Simulation summary

Task: estimate the r2SCAN result for Co8ZrSc3 (R3m).
Answer: enthalpy of formation -0.26 eV/atom

Q: What does r2SCAN+rVV10 give for Bi2AuRb5 (R-3m)?
A: The enthalpy of formation is -0.50 eV/atom.

Task: estimate the r2SCAN+rVV10 result for ScY2K3Se6 (C2/m).
Answer: enthalpy of formation -2.00 eV/atom

Task: estimate the r2SCAN result for Nb10Ga6C (P-31m).
Answer: enthalpy of formation -0.49 eV/atom

Task: estimate the r2SCAN result for LaCuGe (P-6m2).
Answer: enthalpy of formation -0.72 eV/atom

Task: estimate the r2SCAN result for CdBe2F6 (C2/c).
Answer: enthalpy of formation -3.13 eV/atom

Q: What does r2SCAN give for Ni17S18 (R-3m)?
A: The enthalpy of formation is -0.46 eV/atom.

Task: estimate the r2SCAN result for Cs3CaAs2O8 (C2/m).
Answer: enthalpy of formation -1.92 eV/atom